DFT results

| compound | symmetry | case | theory | remark | result |
|---|---|---|---|---|---|
| Ba2CaMoO6 | C2/m | neutral Ba vacancy, 30-atom cell | HSE06 | doubtful: the run may have ended in a false, metastable or unconverged electronic or spin state | calculated maximum bandgap in the neighbourhood of the Fermi energy 2.124 eV; calculated energy gap between occupied and unoccupied states 0.000 eV; max. atomic spin moment m_s 0.741 μ_B |
| Ba2CaO6Pd3 | Fmmm | Ga-for-Pd substitution (site 2 of 2), 1 in 6 | PBEsol | doubtful | calculated maximum bandgap in the neighbourhood of the Fermi energy 0.999 eV |